compound & symmetry & case & method & average DOS within approximately ±0.4 eV of the Fermi level [states/eV per atom] \\
\hline
WRu$_{2}$Ni & P4/mmm, no. 123 & neutral nitrogen interstitial, cell size N$_{atoms}$ = 32 & PBEsol & 0.746 \\
Cu3AlTe4 & P-43m & - & HSEsol & 0.403 \\